DFT results

At the PBEsol level, the (11-20) facet of ordered YSc0.5In0.5N2 in R3m, rhombohedral (film thickness 6.7 Å) shows an ionization energy of 3.63 eV.

At the PBE level, the (11-20) facet of ordered Ga0.5Al0.5BN2 in P3m1, trigonal (film thickness 5.8 Å) shows an ionization energy of 5.08 eV.

At the r2SCAN level, the (11-20) facet of GaAlNP in P3m1, trigonal (film thickness 7.0 Å) shows an ionization energy of 5.56 eV.

At the PBE+U level, a slab cut parallel to the (100) plane of MnCoF4 (~10 Å thick ({110} of the parent tetragonal lattice), outermost F replaced by Br) shows an ionization energy of 5.04 eV.

At the PBEsol level, a free-standing 2D crystal of InAl2Se2S (remark: doubtful) shows an ionization energy of 5.85 eV.

According to r2SCAN, the (100) facet of hafnium germanate (HfGeO4) in Cmmm, orthorhombic (film thickness 13.2 Å) has an ionization energy of 8.21 eV.

According to PBEsol, the (11-20) facet of TiSiC2 in R3m, rhombohedral (film thickness 6.3 Å) has an ionization energy of 4.30 eV.

According to HSE03, a free-standing 2D crystal of BiScSTe2 (remark: doubtful) has an ionization energy of 6.20 eV.

According to LDA, a free-standing 2D crystal of BiSbSe3 in C2/m, monoclinic (1 monolayer) has an ionization energy of 5.89 eV.

At the revPBE level, a (11-20) film of CdZn3S4 (about 8 Å thick (on the ordered crystal's own axes)) shows an ionization energy of 6.10 eV.

According to PBEsol, the (001) facet of ruthenium ditelluride (RuTe2) in Pa-3, cubic (film thickness 12.9 Å) has an ionization energy of 4.90 eV.

At the LDA level, the (0001) facet of beta-silicon nitride (film thickness 4.4 Å) shows an ionization energy of 6.25 eV.

According to TPSS, the (110) facet of niobium nitride (NbN) in I41md, tetragonal (film thickness 5.1 Å) has an ionization energy of 2.86 eV.

According to PBEsol, the (110) facet of zinc-blende aluminum nitride (film thickness 6.2 Å) has an ionization energy of 5.80 eV. As measured, AlN (P63mc) has an ionisation energy of 9.5 eV (air-exposed epitaxial film, unchanged after sputter and anneal, synchrotron ARUPS).

At the r2SCAN level, a free-standing 2D crystal of ordered AlTe0.5Se0.5 (remark: doubtful) shows an ionization energy of 5.79 eV.

At the PBE+D3 level, the (11-20) facet of InAlO3 in R3c, rhombohedral (film thickness 7.8 Å) shows an ionization energy of 6.67 eV.